Tricarbonyl(trimethylenemethane)ruthenium adsorbed on a full inhibitor layer of aniline (bound by aniline → C6H6N* + ½ H2; 3.9 per nm²) on clean Cu(100) (1.01 nm² surface unit cell, gas-phase pressure of 10 Pa) was studied in transition-state theory on optB88-vdW//r²SCAN+rVV10 (remark: not checked against measurements; with estimated vibrations), where its log10 of the equilibrium site occupancy (fraction of sites) by the intact molecule at 250 °C, neglecting reactions equals -7.0.

Dicarbonyl(cyclopentadienyl)(ethyl)ruthenium adsorbed on a full inhibitor layer of butanethiol (bound by BuSH → C4H9S* + ½ H2; 5.6 per nm²) on TiN(100) (clean surface) (1.78 nm² surface unit cell, gas-phase pressure of 10 Pa) was studied in transition-state theory on r²SCAN+rVV10 (remark: not checked against measurements; its electronic state is in doubt; the reference layer relaxed to a lower form; with estimated vibrations), where its log10 of the equilibrium site occupancy (fraction of sites) by the intact molecule at 250 °C, neglecting reactions equals -11.2.

Methoxo(methyl)bis(methylcyclopentadienyl)hafnium adsorbed on a full inhibitor layer of ethanol (bound by EtOH + OH* → C2H5O* + H2O; 5.9 per nm²) on amorphous HfO2 surface bearing 6.7 OH groups per nm² (1.19 nm² surface unit cell, gas-phase pressure of 10 Pa) was studied in transition-state theory on rev-vdW-DF2//r²SCAN+rVV10 (remark: not checked against measurements; one patch of a glass that a learned potential made; with estimated vibrations), where its log10 of the equilibrium site occupancy (fraction of sites) by the intact molecule at 250 °C, neglecting reactions equals -8.9.

Tricarbonyl(trimethylenemethane)ruthenium adsorbed on a full inhibitor layer of phenol (bound by phenol + OH* → C6H5O* + H2O; 4.1 per nm²) on amorphous SiO2 surface bearing 4.1 OH groups per nm² (1.45 nm² surface unit cell, gas-phase pressure of 10 Pa) was studied in transition-state theory on r²SCAN+rVV10 (remark: not checked against measurements; one patch of a glass that a learned potential made; the slab has a lower form; with estimated vibrations), where its log10 of the equilibrium site occupancy (fraction of sites) by the intact molecule at 250 °C, neglecting reactions equals -9.2.

Within transition-state theory on optB88-vdW//r²SCAN+rVV10, SiCl4 adsorbed on Si0.5Ge0.5(100)-(2×1) slab with one Cl adsorbed on each atom of the surface dimers (1.22 nm² surface unit cell, gas-phase pressure of 10 Pa) (remark: not checked against measurements; one random arrangement of the alloy) is found to have a log10 of the equilibrium site occupancy (fraction of sites) by the intact molecule at 250 °C, neglecting reactions of -8.7.

Within transition-state theory on optB88-vdW//r²SCAN+rVV10, tetrakis(dimethylamido)hafnium adsorbed on a full inhibitor layer of octylphosphonic acid (bound by OctPO3H2 → PC8H18O3* + ½ H2; 5.4 per nm²) on clean W(110) (1.48 nm² surface unit cell, gas-phase pressure of 10 Pa) (remark: not checked against measurements; with estimated vibrations) is found to have a log10 of the equilibrium site occupancy (fraction of sites) by the intact molecule at 250 °C, neglecting reactions of -8.1.

Tricarbonyl(trimethylenemethane)ruthenium adsorbed on a full inhibitor layer of ethanol (bound by EtOH + OH* → C2H5O* + H2O; 5.7 per nm²), less one molecule per cell, on native oxide of Co metal (wurtzite CoO(0001) model, 5.7 bridging OH groups per nm²) (1.40 nm² surface unit cell, gas-phase pressure of 10 Pa) was studied in transition-state theory on rev-vdW-DF2//r²SCAN+rVV10 (remark: not checked against measurements; this method nearly closes the oxide's gap; with estimated vibrations), where its log10 of the equilibrium site occupancy (fraction of sites) by the intact molecule at 250 °C, neglecting reactions equals -11.6.

MoO2Cl2 adsorbed on a full inhibitor layer of butyltrihydroxysilane (bound by Si(nBu)(OH)3 → SiC4H11O3* + ½ H2; 5.2 per nm²) on bare Mo(110) (1.54 nm² cell, gas at 10 Pa) was studied in transition-state theory on optB88-vdW//r²SCAN+rVV10 (remark: not checked against measurements; the adsorbed precursor is ionized, so this holds only at about one per cell; the reference layer relaxed to a lower form; with estimated vibrations), where its log10 of the equilibrium site occupancy (fraction of sites) by the intact molecule at 400 °C, neglecting reactions equals -5.9.

H2 adsorbed on β-Si3N4(0001) with 6.0 OH and 6.0 NH per nm², carrying the product of O-H* + MoCp2H2 → O-MoH(C5H5)2* + H2 (1.50 nm² surface unit cell, gas-phase pressure of 10 Pa) was studied in transition-state theory on r²SCAN+rVV10 (remark: not checked against measurements; the slab has a lower form), where its log10 of the equilibrium site occupancy (fraction of sites) by the intact molecule at 250 °C, neglecting reactions equals -7.5.

H2 adsorbed on Si(100)-(2×1), with one H on each dimer atom, carrying the product of MoOF4 → MoOF4* (with new covalent bonds, with further changes of bonds) (1.18 nm² cell, gas at 10 Pa) was studied in transition-state theory on rev-vdW-DF2//r²SCAN+rVV10 (remark: not checked against measurements; the precursor's own reaction is doubtful), where its log10 of the equilibrium site occupancy (fraction of sites) by the intact molecule at 250 °C, neglecting reactions equals -9.1.

Bis(ethylcyclopentadienyl)ruthenium adsorbed on a full inhibitor layer of aniline (bound by aniline → C6H6N* + H*; 2.7 per nm²) on bare amorphous Al2O3 (1.11 nm² cell, gas at 10 Pa) was studied in transition-state theory on rev-vdW-DF2//r²SCAN+rVV10 (remark: not checked against measurements; one patch of a glass that a learned potential made; with estimated vibrations), where its log10 of the equilibrium site occupancy (fraction of sites) by the intact molecule at 250 °C, neglecting reactions equals -3.8.

Within transition-state theory on r²SCAN+rVV10, MoO2Cl2 adsorbed on a full inhibitor layer of butylphosphonic acid (bound by BuPO3H2 → PC4H10O3* + ½ H2; 4.8 per nm²), less one molecule per cell, on clean Pt(111) (1.67 nm² surface unit cell, gas-phase pressure of 10 Pa) (remark: not checked against measurements; the reference layer relaxed to a lower form; with estimated vibrations) is found to have a log10 of the equilibrium site occupancy (fraction of sites) by the intact molecule at 400 °C, neglecting reactions of -0.5.

Within transition-state theory on r²SCAN+rVV10, bis(hexafluoroacetylacetonato)copper adsorbed on a full inhibitor layer of (dimethylamino)trimethylsilane (bound by SiMe3(NMe2) → SiC5H14N* + ½ H2; 1.9 per nm²), less one molecule per cell, on clean Ru(0001) (1.57 nm² surface unit cell, gas-phase pressure of 10 Pa) (remark: not checked against measurements; with estimated vibrations) is found to have a log10 of the equilibrium site occupancy (fraction of sites) by the intact molecule at 250 °C, neglecting reactions of 0.0.

H2 adsorbed on disordered RuO2 layer on Ru(0001), with 3.8 OH per nm² (a model of ruthenium's native oxide), carrying the product of O-H* + Mo(NMe2)4 → O-Mo(NMe2)3* + HNMe2 (1.57 nm² surface unit cell, gas-phase pressure of 10 Pa) was studied in transition-state theory on r²SCAN+rVV10 (remark: not checked against measurements; one patch of a glass that a learned potential made; the precursor's own reaction is doubtful), where its log10 of the equilibrium site occupancy (fraction of sites) by the intact molecule at 250 °C, neglecting reactions equals -7.3.

Within transition-state theory on r²SCAN+rVV10, tricarbonyl(trimethylenemethane)ruthenium adsorbed on a full inhibitor layer of aniline (bound by aniline → aniline*; 1.3 per nm²), less one molecule per cell, on clean Ir(111) (1.59 nm² surface unit cell, gas-phase pressure of 10 Pa) (remark: not checked against measurements; with estimated vibrations) is found to have a log10 of the equilibrium site occupancy (fraction of sites) by the intact molecule at 250 °C, neglecting reactions of 0.0.

Methoxo(methyl)bis(methylcyclopentadienyl)hafnium adsorbed on OH-passivated 4H-SiC(0001) (one Si–OH bond per topmost Si) (0.98 nm² surface unit cell, gas-phase pressure of 10 Pa) was studied in transition-state theory on r²SCAN+rVV10 (remark: not checked against measurements; on the hexagonally stacked one of this polytype's two terraces), where its log10 of the equilibrium site occupancy (fraction of sites) by the intact molecule at 250 °C, neglecting reactions equals -7.7.